Simulation summary

| Compound | Symmetry | Functional | Result | lab value |
|---|---|---|---|---|
| CeFeNi4 | #65 | r²SCAN | ρ 8.60 g cm⁻³; energy relative to the most stable decomposition products -2 meV/atom; E_coh per atom 4.81 eV per atom; electronic density of states at the Fermi level N(EF) 0.76 per eV per atom | - |
| Ca3Mn2Ge3O12 garnet | #88 | r²SCAN+U | ρ 4.53 g cm⁻³; energy relative to the most stable decomposition products -32 meV/atom | Ca3Mn2Ge3O12 (garnet, Ia-3d): density 4.54 g/cm³ (X-ray density) |
| LiMnPdGe | #216 | r²SCAN | ρ 7.03 g cm⁻³; energy relative to the most stable decomposition products 21 meV/atom; E_coh per atom 3.64 eV per atom; electronic density of states at the Fermi level N(EF) 0.23 per eV per atom | - |
| Cs3FeO4 | I222 | r²SCAN+U | ρ 2.76 g cm⁻³; energy relative to the most stable decomposition products 112 meV/atom | - |